Calculations on the Ta(Cd) defect in wurtzite cadmium selenide with r2SCAN+rVV10 with HSE06 band edges (remark: further charges may be stable) yield a number of unpaired electrons in the +3 charge state of 0.00, a number of unpaired electrons in the +2 charge state of 1 and a number of unpaired electrons in the +1 charge state of 2.
With r2SCAN with HSE06 band edges, we obtain for the P(Al) defect in Al2AsP (P-4m2) a number of unpaired electrons in the +2 charge state of 0.00, a number of unpaired electrons in the +1 charge state of 1 and a number of unpaired electrons in the 0 charge state of 0.00.
With r2SCAN with HSE06 band edges, we obtain for Zn on Ba's site in Ba2ZnMoO6 (Fm-3m) a number of unpaired electrons in the +2 charge state of 0.00, a number of unpaired electrons in the +1 charge state of 1 and a number of unpaired electrons in the 0 charge state of 0.00.
With r2SCAN with HSE06 band edges, we obtain for the H(i) defect in rocksaline MgMoN2 (remark: further charges may be stable) a number of unpaired electrons in the +1 charge state of 0.00 and a number of unpaired electrons in the 0 charge state of 1.
With r2SCAN with HSE06 band edges, we obtain for interstitial Na in NaSn2(PO4)3 (R-3c) a number of unpaired electrons in the +1 charge state of 0.00 and a number of unpaired electrons in the 0 charge state of 1.
Calculations on the Cr(Al) defect in Ba3Al4O9 (P-1) (Wyckoff position 2i (0.26, 0.72, 0.43)) with r2SCAN with HSE06 band edges yield a number of unpaired electrons in the +3 charge state of 0.00, a number of unpaired electrons in the +2 charge state of 1, a number of unpaired electrons in the +1 charge state of 2, a number of unpaired electrons in the 0 charge state of 3, a number of unpaired electrons in the -1 charge state of 4 and a number of unpaired electrons in the -2 charge state of 5.
Calculations on Sb on Al's site in Al8SbAs7 (F-43m) (site 16e at 0.62 0.62 0.62) with r2SCAN with HSE06 band edges (remark: further charges may be stable) yield a number of unpaired electrons in the +2 charge state of 0.00, a number of unpaired electrons in the +1 charge state of 1 and a number of unpaired electrons in the 0 charge state of 0.00.
Calculations on Ag on As's site in K2AgAs3Se6 (P21/c) (site 4e at 0.28 0.09 0.66) with r2SCAN+rVV10 with HSE06 band edges yield a number of unpaired electrons in the +1 charge state of 1, a number of unpaired electrons in the 0 charge state of 0.00, a number of unpaired electrons in the -1 charge state of 1 and a number of unpaired electrons in the -2 charge state of 0.00.